DFT results

monoclinic zirconia (space group No. 14), Ru at the Zr position (Ru_Zr), charge +1, spin 3/2, about C1 symmetry, nucleus: Zr with 7 O at 2.05 to 2.33 Å, 3.37 Å from the atom with the most spin by DD-PBE0 on HSE06 geometries (remark: hardly checked against measurements for such a metal; the isotropic part lacks core polarization) -> axial ⁹¹Zr hyperfine coupling b (A∥ = a + 2b) -0.65 MHz
HfZrO4 (space group Pc), Ta on Hf's site next to interstitial H, polar orthorhombic phase, Hf and Zr in alternate (001) planes, charge +1, spin 1/2, about C1 symmetry, nucleus: Zr with 7 O at 2.04 to 2.25 Å, 3.46 Å from the atom with the most spin by r²SCAN on HSE06 geometries (remark: hardly checked against measurements for such a metal; this charge is never the stable one; the isotropic part lacks core polarization; in a test radical the isotropic part was over 25% off the all-electron value) -> axial ⁹¹Zr hyperfine coupling b (A∥ = a + 2b) -0.55 MHz